Simulation summary

amorphous Ge22S78 by r2SCAN+rVV10 (remark: a learned potential made the glass) → cv (harmonic, 500 K) 0.578 J/(g K), cv (harmonic, 600 K) 0.587 J/(g K)
a-(TiO2)0.743(PbO)0.209(Nb2O5)0.047 by r2SCAN+rVV10 (remark: a learned potential made the glass) → cv (harmonic, 500 K) 0.557 J/(g K), cv (harmonic, 600 K) 0.576 J/(g K)
a-(Al2O3)0.476(SiO2)0.387(Li2O)0.137 by r2SCAN+rVV10 (remark: a learned potential made the glass) → cv (harmonic, 100 K) 0.263 J/(g K), cv (harmonic, 150 K) 0.444 J/(g K), cv (harmonic, 200 K) 0.599 J/(g K), cv (harmonic, 250 K) 0.726 J/(g K), cv (harmonic, 300 K) 0.829 J/(g K), cv (harmonic, 400 K) 0.975 J/(g K)
a-(TiO2)0.758(Bi2O3)0.242 by r2SCAN+rVV10 (remark: a learned potential made the glass) → cv (harmonic, 500 K) 0.451 J/(g K), cv (harmonic, 600 K) 0.465 J/(g K)
a-Ag22Ge19As29Se30 (at.%) by r2SCAN+rVV10 (remark: a learned potential made the glass) → cv (harmonic, 100 K) 0.218 J/(g K), cv (harmonic, 150 K) 0.256 J/(g K), cv (harmonic, 200 K) 0.273 J/(g K), cv (harmonic, 250 K) 0.283 J/(g K), cv (harmonic, 300 K) 0.288 J/(g K), cv (harmonic, 400 K) 0.293 J/(g K)
a-(SiO2)0.92(CaO)0.08 by r2SCAN+rVV10 (remark: a learned potential made the glass) → cv (harmonic, 100 K) 0.266 J/(g K), cv (harmonic, 150 K) 0.415 J/(g K), cv (harmonic, 200 K) 0.541 J/(g K), cv (harmonic, 250 K) 0.645 J/(g K), cv (harmonic, 300 K) 0.733 J/(g K), cv (harmonic, 400 K) 0.867 J/(g K)
a-Si12C78N10 (at.%, density 2.851 g/cm³) by r2SCAN+rVV10 (remark: a learned potential made the glass; the alloy has partly unmixed) → cv (harmonic, 500 K) 1.14 J/(g K), cv (harmonic, 600 K) 1.27 J/(g K)
amorphous Co73Ga12B15 alloy (at.%) by DFT-r2SCAN (remark: a learned potential made the glass) → cv (harmonic, 500 K) 0.447 J/(g K), cv (harmonic, 600 K) 0.454 J/(g K)